First-principles data

Calculations on MoNbAgO₆ (P2₁) with PBE0 yield a formation energy of -1.93 eV per atom.

With r2SCAN+U, we obtain for FeNi₃O₄ (C2/m) a formation energy of -1.27 eV per atom.

Calculations on Ga₂Ba₂Se (R3̄m) with r2SCAN+rVV10 yield a formation energy of -1.28 eV per atom.

Calculations on Ni₂SrGe (P6₃/mmc) with DFT (r2SCAN) yield a formation energy of -0.41 eV per atom.

Calculations on AlCuMg (F4̄3m) with DFT (PBEsol) yield a formation energy of -0.01 eV per atom.

With DFT (r2SCAN), we obtain for RhRu₂TcB₆ (P3m1) a formation energy of -0.33 eV per atom.

With DFT (PBEsol), we obtain for GaLiH₄ (Cmcm) a formation energy of -0.11 eV per atom.

Calculations on KSr2Rh (P-3m1) with DFT (r2SCAN) yield a formation energy of -0.06 eV per atom.

Calculations on Sc2(CN2)3 (P63/mcm) with DFT (r2SCAN) yield a formation energy of -0.83 eV per atom.

With DFT (PBEsol), we obtain for SnLi₂GeS₄ (Cm) a formation energy of -0.79 eV per atom.

With DFT (r2SCAN), we obtain for TiBaO₃ (R3m) a formation energy of -2.71 eV per atom. In the lab, TiBaO3 (P4mm) shows a formation enthalpy of -1659.8 kJ/mol, or -3.4405 eV/atom (298 K).

With r2SCAN+rVV10, we obtain for HgPd₃ (I4/mmm) a formation energy of -0.19 eV per atom.